DFT results

At the r2SCAN meta-GGA level, PbGe5O12 (space group P2) shows a heat of formation of -1.61 eV atom⁻¹.
At the r2SCAN+rVV10 level, K2CdGeO4 (space group Pca21) shows a heat of formation of -1.80 eV atom⁻¹.
According to HSE06, on the structure from r2SCAN, Gd2O5Ti (space group Pnma) has a clamped-ion dielectric permittivity ε(∞) of 3.95.
According to r2SCAN meta-GGA, BiO3Tl3 (space group R3) has a volume of 23.9 Å^3/atom.